First-principles data

Formula & Symmetry & System & Theory & Remark & Mean electron mass [m_e] & measured \\
\hline
trigonal CdMnSSe & P3m1 & spins ferromagnetic & TPSS & - & 0.09 & - \\
rhombohedral indium gallium zinc oxide (InGaZnO$_{4}$) & R3m & +0.75% biaxial strain in the (0001) plane & DFT-PBE & - & 0.18 & unstrained InGaZnO4 (amorphous): electron mass = 0.34 m_e \\
Al2GeO4F2 & Pnma & - & DFT-PBEsol & - & 0.43 & - \\
hexagonal scandium lutetium aluminum oxide (Sc$_{2}$LuAlO$_{6}$) & P$\bar{6}$m2 & - & DFT-PBEsol & - & 0.59 & - \\
BaMgOSe & Pm & - & DFT-r2SCAN & - & 0.45 & - \\
orthorhombic HfSeO$_{5}$ & Pnma & - & DFT-PBE & - & 0.64 & - \\
LuTaO4 & Pnc2 & - & r2SCAN+rVV10 & doubtful: it relaxed to a cell whose proportions differ from the given one's by over 8% & 2.80 & - \\
RbBr & Fm-3m & on the lattice of KBr & DFT-PBE & - & 0.35 & - \\